Q: What does DFT (PBEsol) give for MnFeNi2P2 (Pmn2_1, #31) (+2% biaxial strain in the (001) plane)?
A: The cell length a is 3.537 Å, the lattice constant b is 5.647 Å, the lattice parameter c is 6.549 Å, the crystallographic density Dx is 7.365 g/cm^3, the mean nearest-neighbour (NN) spacing is 2.176 Å and the minimum first-shell coordination distance d_min of Mn is 2.236 Å.

Task: estimate the DFT (PBE) result for Hf2Ti3B2C3 (Cm, #8) (+1% biaxial strain in the (010) plane).
Answer: cell length a 10.22 Å, lattice constant b 4.543 Å, lattice parameter c 7.252 Å, crystallographic density Dx 7.750 g/cm^3, mean nearest-neighbour (NN) spacing 2.225 Å and minimum first-shell coordination distance d_min of C 2.154 Å